Within PBEsol, rhombohedral As4Ga7Sb3 [R3m, #160] (under an applied pressure of 4 GPa) is found to have a lowest optical phonon at the zone centre (negative if imaginary) of 28.12 cm⁻¹.
orthorhombic AuW [Cmme, #67] (at the lattice parameters of NbAu) was studied in PBEsol (remark: without LO-TO splitting), where its top optical phonon equals 162 cm⁻¹.